DFT results

vdW-DF-cx predicts that triclinic La2Y3Pt2 (P-1, triclinic) has a density of states within about 0.4 eV of the Fermi level of 1.108 states/eV per atom.
DFT-r2SCAN predicts that a neutral Al-on-Ag antisite (14-fold site) in Ag3Zn3Al2 (C2/m) (32-atom cell) has a density of states within about 0.4 eV of the Fermi level of 0.229 states/eV per atom.
DFT (LDA) predicts that tetragonal Ni5InTe (P4/mmm, tetragonal) has a density of states within about 0.4 eV of the Fermi level of 0.640 states/eV per atom.
DFT-r2SCAN gives Li substituting for Ni in L12 MnNi3 (Pm-3m) (1 in 24) a density of states within about 0.4 eV of the Fermi level of 0.677 states/eV per atom, a spin polarisation near the Fermi level of -30.30 %, a net spin moment of the cell of 43.68 μB and a largest spin moment on one atom of 3.658 μB.
DFT-HSE06 gives trigonal Hf2ZrC2N (P-3m1, trigonal) a density of states within about 0.4 eV of the Fermi level of 0.127 states/eV per atom.
BEEF-vdW predicts that orthorhombic HfTiPt3Ni3 (Fmmm, orthorhombic) (remark: doubtful: the average over energy may be far from the value at the Fermi level itself, and can even change the other way) has a density of states within about 0.4 eV of the Fermi level of 0.571 states/eV per atom.
MS-PBEl gives cubic TiAgCu4 (F-43m, cubic) a density of states within about 0.4 eV of the Fermi level of 0.570 states/eV per atom.
HLE17 gives the Sr(Ba) defect in tetragonal BaMgAg2In (I-4m2, tetragonal) (substitution level 1/5) a density of states within about 0.4 eV of the Fermi level of 0.558 states/eV per atom.
vdW-DF2 gives SrCaGaSi (Amm2) a density of states within about 0.4 eV of the Fermi level of 0.425 states/eV per atom.
DFT-HSE06 predicts that hexagonal Ti6ZnTe2 (P-62m, hexagonal) has a density of states within about 0.4 eV of the Fermi level of 0.511 states/eV per atom.
DFT-r2SCAN predicts that the Re(Fe) defect (6-fold site) in tetragonal Fe3O4 (I41/amd, tetragonal) (substitution level 1/12) (remark: doubtful) has a density of states within about 0.4 eV of the Fermi level of 0.485 states/eV per atom, a spin polarisation near the Fermi level of -99.98 %, a net spin moment of the cell of 47 μB and a largest spin moment on one atom of 3.902 μB.
DFT (LDA) predicts that the neutral V(U) defect in B2 UAs (supercell of 32 atoms) has a density of states within about 0.4 eV of the Fermi level of 2.418 states/eV per atom, a spin polarisation near the Fermi level of 70.99 %, a net spin moment of the cell of 34.5 μB and a largest spin moment on one atom of 1.956 μB.
rev-vdW-DF2 predicts that the neutral V(Mg) defect in tetragonal CaMg4Sn3 (P4/mmm, tetragonal) (supercell of 32 atoms) has a density of states within about 0.4 eV of the Fermi level of 0.257 states/eV per atom.
EV93 gives a neutral Pd vacancy (site 4 of 6) in Pd15AgSn4 (P4/mmm) (40-atom cell) a density of states within about 0.4 eV of the Fermi level of 0.638 states/eV per atom.
DFT-r2SCAN predicts that Ru substituting for Mo in γ-MoC (P-6m2) (1 in 18) has a density of states within about 0.4 eV of the Fermi level of 0.194 states/eV per atom.
HSE06+D3(BJ) predicts that the Zn(Nb) defect (site 2 of 3) in 4H-NbSe2 (P-6m2, hexagonal) (substitution level 1/12) has a density of states within about 0.4 eV of the Fermi level of 0.575 states/eV per atom.
DFT-r2SCAN gives the Au(Hg) defect in orthorhombic BaHg2 (Imma, orthorhombic) (substitution level 1/16) a density of states within about 0.4 eV of the Fermi level of 0.700 states/eV per atom.
BEEF-vdW gives tetragonal Rh3CuGa4 (P4/mmm, tetragonal) a density of states within about 0.4 eV of the Fermi level of 0.353 states/eV per atom.
DFT-r2SCAN predicts that the In(Cu) defect in orthorhombic Ca2CuO3 (Immm, orthorhombic) (substitution level 1/5) has a density of states within about 0.4 eV of the Fermi level of 0.160 states/eV per atom.
DFT-r2SCAN gives the Sb(Te) defect (next to 5 Mn) in triclinic Mn3AlTe6 (P1, triclinic) (substitution level 1/18) a density of states within about 0.4 eV of the Fermi level of 0.417 states/eV per atom, a spin polarisation near the Fermi level of 34.78 %, a net spin moment of the cell of 34.3 μB and a largest spin moment on one atom of 3.907 μB.
DFT-r2SCAN gives Hf5NbN6 (R32) a density of states within about 0.4 eV of the Fermi level of 0.277 states/eV per atom.
DFT-HSE06 gives Mn substituting for Co (next to 8 Al) in Co4Al3Ge (Pmmm) (1 in 16) a density of states within about 0.4 eV of the Fermi level of 0.268 states/eV per atom, a spin polarisation near the Fermi level of -0.23 %, a net spin moment of the cell of 14.36 μB and a largest spin moment on one atom of 3.465 μB.
TM predicts that the neutral Vac(C) defect (site 2 of 6) in trigonal Hf2Ta3VC6 (P3m1, trigonal) (supercell of 48 atoms) has a density of states within about 0.4 eV of the Fermi level of 0.307 states/eV per atom.
DFT-PBEsol gives the Co(Cu) defect in orthorhombic La3Cu (Pnma, orthorhombic) (25% Co doping) a density of states within about 0.4 eV of the Fermi level of 1.261 states/eV per atom.
DFT-HSE06 predicts that Al substituting for Pt in LaPt2PdSi2 (C2/m) (1 in 8) has a density of states within about 0.4 eV of the Fermi level of 0.355 states/eV per atom.
DFT-r2SCAN predicts that the Sc(La) defect in orthorhombic La2CuO4 (substitution level 1/8) has a density of states within about 0.4 eV of the Fermi level of 0.152 states/eV per atom.
DFT-HSE06 predicts that Cl substituting for S in Ag3GeS4 (I-42m) (1 in 16) has a density of states within about 0.4 eV of the Fermi level of 0.450 states/eV per atom.
HISS gives tetragonal Sc4SiTe3 (I4/mmm, tetragonal) a density of states within about 0.4 eV of the Fermi level of 0.338 states/eV per atom.
DFT-PBEsol gives UNi3Pt2 (Imm2) (remark: doubtful) a density of states within about 0.4 eV of the Fermi level of 1.294 states/eV per atom and an energy of mixing from UPt5 and UNi5 in the F-43m structure of -0.570 meV/atom.
DFT-HSE06 gives the neutral V(Fe) defect in tetragonal FeCoHfSi2 (I-4m2, tetragonal) (supercell of 25 atoms) a density of states within about 0.4 eV of the Fermi level of 0.294 states/eV per atom.
r²SCAN-L gives the neutral H(i) defect in tetragonal LaRh2ZnSi (P4/nmm, tetragonal) (supercell of 30 atoms) a density of states within about 0.4 eV of the Fermi level of 0.440 states/eV per atom.
DFT-r2SCAN gives the Pt(Co) defect in monoclinic Nb2CoSi2 (C2/m, monoclinic) (substitution level 1/6) a density of states within about 0.4 eV of the Fermi level of 0.496 states/eV per atom.